Computed values

PBEsol+DMFT predicts that HfZr3VN5 (110) (space group I4mm) (4.5 Å thick layer) (remark: not the ground state) has a calculated band gap of 0.0 eV. DFT (PBEsol) gives Te substituting for At (22-fold site) in BaH2At (space group Cm) (1 in 8) an average of the 22 shortest interatomic distances from the doping site of 3.822 Å and a relative change in volume per atom of -5.391 %.